Simulation summary

Calculations on one added water molecule (whole or as two hydroxyls) in amorphous In-Ga-Zn oxide (In:Ga:Zn = 1:2:1) (at a site beside a void where it rests at charge 0 as two hydroxyls, with O bonded to Ga at 1.96 Å, Ga at 1.98 Å, and O bonded to In at 2.22 Å, In at 2.27 Å, In at 2.28 Å) with HISS (remark: a learned potential made the glass; not checked against measurements, and a related check on crystals missed; one site in one model; includes a lasting rearrangement of the glass) yield an E_2OH − E_molecule of -0.99 eV.